DFT-r2SCAN predicts that Pb<sub>2</sub>InCu [Ccce] has a shear modulus of 16 GPa and a Young's modulus of 42 GPa.

r2SCAN+rVV10 gives AgCdBeBS4 [I-4] a shear modulus of 33 GPa and a Young's modulus of 88 GPa.

r2SCAN+rVV10 predicts that ZrTmKSe<sub>4</sub> [P2<sub>1</sub>/c] has a shear modulus of 30 GPa and a Young's modulus of 75 GPa.

DFT-r2SCAN predicts that Pd<sub>4</sub>Mg<sub>3</sub>Sb [Im-3m] has a shear modulus of 34 GPa and a Young's modulus of 94 GPa.

r2SCAN+rVV10 predicts that Hg<sub>6</sub>Y<sub>3</sub>Na<sub>2</sub>Rb [P4/nmm] has a shear modulus of 17 GPa and a Young's modulus of 44 GPa.

DFT-r2SCAN gives LuZnBePO<sub>4</sub>F<sub>4</sub> [I-4m2] a shear modulus of 54 GPa and a Young's modulus of 143 GPa.

DFT-PBEsol predicts that Nb<sub>5</sub>H<sub>4</sub>S<sub>2</sub> [I4/mmm] has a shear modulus of 60 GPa and a Young's modulus of 160 GPa.

r2SCAN+rVV10 predicts that ordered GaSb<sub>0.75</sub>As<sub>0.25</sub> [P-43m] has a shear modulus of 37 GPa and a Young's modulus of 92 GPa.